Formula	System	Method	Result
intermediate in the aqueous oxidation of the Ge-Ge bond of Ge(OGeH3)2(GeH3)-GeH3 (a cluster model of germanium under its native oxide) by peracetic acid	3 further explicit waters, etchant at 1 mol/L, multistep oxidation; at this point: adduct	ωB97M-V/SMD//B3LYP-D4	Ge(central)–Ge(leaving) Wiberg index 0.93; q<sub>IAO</sub>(central Ge) 0.86 e; IAO partial charge of the leaving germanium atom 0.28 e
intermediate in the aqueous oxidation of the Ge-Ge bond of GeH(OH)2-GeH3 (a cluster model of germanium) by H2O2 with NH3	3 further explicit waters, etchant at 1 mol/L, its parts already together, multistep oxidation; at this point: adduct	ωB97M-V/SMD//B3LYP-D4	Ge(central)–Ge(leaving) Wiberg index 0.91; q<sub>IAO</sub>(central Ge) 1.03 e; IAO partial charge of the leaving germanium atom 0.22 e
first intermediate in the aqueous oxidation of the Ge-Ge bond of GeH(GeH3)(OH)-GeH3 (a cluster model of germanium) by H2O2 with HCl	3 further explicit waters, etchant at 1 mol/L, its parts already together, multistep oxidation; at this point: adduct	ωB97M-V/SMD//B3LYP-D4	Ge(central)–Ge(leaving) Wiberg index 0.96; q<sub>IAO</sub>(central Ge) 0.49 e; IAO partial charge of the leaving germanium atom 0.29 e
first transition state in the aqueous oxidation of the Ge-Ge bond of Ge(GeH3)2(OH)-GeH3 (a cluster model of germanium) by H2O2 with F⁻	3 further explicit waters, etchant at 1 mol/L, its parts already together, multistep oxidation; at this point: Ge-O forms and 2 H transfers	ωB97M-V/SMD//B3LYP-D4	Ge(central)–Ge(leaving) Wiberg index 0.96; q<sub>IAO</sub>(central Ge) 0.44 e; IAO partial charge of the leaving germanium atom 0.28 e; WBI(Ge–O, forming) 0.12